the molybdenum zinc nitride Mo2ZnN in P-6m2, No. 187 was studied in r2SCAN, where its shear modulus equals 103 GPa and its Young's modulus E equals 269 GPa.

Within r2SCAN, YNiAl4 in Cmcm is found to have a shear modulus of 66.9 GPa and a Young's modulus E of 164 GPa.

Within r2SCAN, ScMg5Au4 intermetallic in Pmn2_1, No. 31 is found to have a shear modulus of 29 GPa and a Young's modulus E of 77 GPa.

Li2HgPd2O4 in C2/m was studied in r2SCAN, where its shear modulus equals 23 GPa and its Young's modulus E equals 64 GPa.

the scandium chromium silicide ScCrSi in P4/nmm, No. 129 was studied in r2SCAN, where its shear modulus equals 65 GPa and its Young's modulus E equals 160 GPa.

Within PBE, BaB5C in P4mm is found to have a shear modulus of 154 GPa and a Young's modulus E of 353 GPa.

Within r2SCAN, the aluminum molybdenum oxide Al2MoO6 in P4_2/mnm, No. 136 is found to have a shear modulus of 136 GPa and a Young's modulus E of 341 GPa.

Sc2Co intermetallic in I4/mcm, No. 140 was studied in r2SCAN, where its shear modulus equals 13 GPa and its Young's modulus E equals 36 GPa.

Within r2SCAN, the indium aluminum telluride InAlTe3 in Cm, No. 8 is found to have a shear modulus of 9 GPa and a Young's modulus E of 22 GPa.

Within r2SCAN+rVV10, the thallium silver sulfide TlAgS2 in Pna2_1, No. 33 is found to have a shear modulus of 12 GPa and a Young's modulus E of 33 GPa.

V4Zn5 in I4/mmm was studied in r2SCAN, where its shear modulus equals 59 GPa and its Young's modulus E equals 151 GPa.

the scandium gold germanide ScAuGe in P6_3mc, No. 186 was studied in r2SCAN, where its shear modulus equals 50.7 GPa and its Young's modulus E equals 132 GPa.